(110)-oriented RbCuPdF₅ surface [Imma], outermost layer a half-occupied layer of RbF, subsurface 2 F by r²SCAN => average surface energy of the two slab faces 0.43 J m⁻², mean direction-averaged surface stress (tensile positive) 0.0 N/m
(110)-oriented WFe₄Pt surface [F4̄3m], outermost layer a half-occupied layer of Fe, subsurface WFe₂Pt by r²SCAN => average surface energy of the two slab faces 2.53 J m⁻², mean direction-averaged surface stress (tensile positive) 2.5 N/m
(101)-oriented Pd₅SnSi surface [P4/mmm], outermost layer Pd, subsurface Pd and Pd and, on the other side, outermost layer Pd, subsurface Pd and SnSi by r²SCAN => average surface energy of the two slab faces 1.54 J m⁻², mean direction-averaged surface stress (tensile positive) 1.6 N/m
(031)-oriented Y₃Mg₂RhIr₂In surface [Amm2], outermost layer a half-occupied layer of Mg, subsurface MgIn and, on the other side, outermost layer a half-occupied layer of Mg, subsurface 2 Y by r²SCAN => average surface energy of the two slab faces 1.27 J m⁻², mean direction-averaged surface stress (tensile positive) 1.9 N/m
(103)-oriented Ce₃Ni₂B₂N₃ surface [I4/mmm], outermost layer Ce, subsurface Ce and Ni and, on the other side, outermost layer Ce, subsurface Ni by r²SCAN => average surface energy of the two slab faces 1.97 J m⁻², mean direction-averaged surface stress (tensile positive) 0.0 N/m
(001)-oriented Sc₂SbTe surface [P4/mmm], outermost layer ScTe, subsurface ScSb and, on the other side, outermost layer ScSb, subsurface ScTe by r2SCAN+rVV10 => average surface energy of the two slab faces 0.64 J m⁻², mean direction-averaged surface stress (tensile positive) 1.6 N/m
(0001)-oriented Zr₂Ta₃Ir surface [P6₃/mmc], outermost layer Ir, subsurface Zr and, on the other side, outermost layer Zr, subsurface 3 Ta by r²SCAN => average surface energy of the two slab faces 2.88 J m⁻², mean direction-averaged surface stress (tensile positive) 2.3 N/m
Cs2Mo3As3 [P-6m2], (10-10) surface, ending in 2 Cs over As and, on the other side, ending in Cs over As by r2SCAN+rVV10 => average surface energy of the two slab faces 0.46 J m⁻², mean direction-averaged surface stress (tensile positive) 0.3 N/m
(210)-oriented Cd₇ZnTe₈ surface [F4̄3m], outermost layer Te (out of 3 Te), subsurface Te and, on the other side, outermost layer 2 Te (out of 3 Te), subsurface Cd₃Zn by r2SCAN+rVV10 => average surface energy of the two slab faces 0.57 J m⁻², filled surface-state level above Ev 0.76 eV, mean direction-averaged surface stress (tensile positive) 0.2 N/m
(101̄2)-oriented HoCuPb surface [P6₃mc], outermost layer a half-occupied layer of Cu, subsurface Pb by r²SCAN => average surface energy of the two slab faces 1.17 J m⁻², mean direction-averaged surface stress (tensile positive) 0.9 N/m
(101̄1)-oriented Ta₂CoAl₃ surface [R3̄m], outermost layer CoAl₂, subsurface Ta and, on the other side, outermost layer Ta, subsurface Al by r²SCAN => average surface energy of the two slab faces 2.25 J m⁻², mean direction-averaged surface stress (tensile positive) 1.8 N/m
Mg3WN4 [Pmn21], (001) surface, ending in 3 N over Mg3W and, on the other side, ending in N over Mg3W by r²SCAN => average surface energy of the two slab faces 1.81 J m⁻², mean direction-averaged surface stress (tensile positive) -1.1 N/m